crystal & space group & system & method & remark & result & lab value \\
\hline
antiperovskite Mn3NZn & - & - & HSE06 & - & mean density of states in a window of roughly ±0.4 eV centred on EF 0.302 states/eV per atom; spin polarization near EF -18.95 %; highest spin magnetic moment among all atomic sites 3.649 μB & ordered moment 1 μB (cubic, for Mn, 4.2 K, Mn II site) \\
ordered Hg0.75Mg0.25S0.25Se0.75 & Pm, #6 & - & HISS & - & calculated band gap Eg 1.0 eV & - \\
AuLaSn & F-43m, #216 & - & PBEsol & - & arithmetic mean of the Voigt and Reuss shear moduli 32.13 GPa; VRH-averaged elastic modulus E 84.91 GPa; stiffness matrix element C11 133.1 GPa; stiffness matrix element C12 52.17 GPa; stiffness matrix element C44 27.53 GPa & - \\
Cu2SnTe3 & Imm2, #44 & biaxially strained by +3% in the (010) plane, cell otherwise fixed & r²SCAN+SOC & - & mean density of states in a window of roughly ±0.2 eV centred on EF 0.124 states/eV per atom; total energy per atom referenced to zero strain 17.72 meV per atom; half-trace of the in-plane stress tensor (compression negative) 3.067 GPa & - \\
AgIn5S4Se4 & P-42m, #111 & - & EV93 & - & calculated band gap Eg 0.8 eV & - \\
NNaSr & Cmcm, #63 & - & PBEsol & without LO-TO splitting & highest optical phonon frequency at Γ 320 cm-1 & - \\
Al2As6Ga5P & R3m, #160 & - & PET-OMAD-S+D3(BJ) (machine-learned potential) & - & average volume per atom 22 Å3/atom & - \\
BeCd4S5 & I-4, #82 & pressure: 2 GPa & r²SCAN+D4 & without LO-TO splitting & highest optical phonon frequency at Γ 518 cm-1 & - \\